gaseous Hf(iPr)(NMe2)3 | PBE0-D3(BJ) | μ 1.50 D | orbital energy of the HOMO -5.83 eV | computed E_LUMO − E_HOMO 5.51 eV | ZPE 881.4 kJ/mol | entropy at 298 K and standard pressure 629 J/(mol K) | harmonic ν̃ of the most intense IR band 2971 cm⁻¹
gaseous Co(CO)3, name: tricarbonylcobalt | ωB97M-V without VV10//ωB97X-D3(BJ) | dipole moment μ 0.01 D
Zn + Sr system (two neutral atoms in free space), lowest state found, a positive value means Sr is the positive end of the dipole | scalar-relativistic r²SCAN | dipole moment at a separation of 3.25 Å -0.30 D | dipole moment at a separation of 3.5 Å -0.03 D
gaseous Ru(C5Me5)2, from the crystal with space group Cmce, 2 formula units per primitive cell, hypothetical packing copied from the Fe analogue | rev-vdW-DF2 | μ 0.00 D | lowest harmonic frequency ω_min 13 cm⁻¹ | mean Ru-C bond length 2.184 Å